CdInAsS (R3m, No. 160) by AFQMC on cohesion (against r²SCAN+rVV10) → AFQMC correction to the cohesive energy -0.11 eV/atom
GaAl3N4 (Pm, No. 6) by AFQMC on cohesion (against r²SCAN) → AFQMC correction to the cohesive energy 0.06 eV/atom
ZnSiN2 (I-42d) by AFQMC on cohesion (against r²SCAN) → AFQMC correction to the cohesive energy 0.04 eV/atom
CdCN2 (cadmium carbodiimide) (R-3m, No. 166) by AFQMC on cohesion (against r²SCAN) → AFQMC correction to the cohesive energy -0.07 eV/atom
AgAlO2 (P63/mmc) by AFQMC on cohesion (against r²SCAN) → AFQMC correction to the cohesive energy -0.07 eV/atom
Sr2ZnN2 (I4/mmm, No. 139) by AFQMC on cohesion (against r²SCAN+rVV10) → AFQMC correction to the cohesive energy -0.26 eV/atom
AlSiP3 (Pnma, No. 62) by AFQMC on cohesion (against r²SCAN) → AFQMC correction to the cohesive energy 0.14 eV/atom
In2TeS4 (I4/m, No. 87) by AFQMC on cohesion (against r²SCAN) → AFQMC correction to the cohesive energy 0.10 eV/atom